Cs2PtAs2 [Cmcm] by HSEsol => computed least direct gap 1.71 eV, computed band gap with spin-orbit coupling 1.48 eV, density 6.14 g/cm³, energy above competing phases -50 meV/atom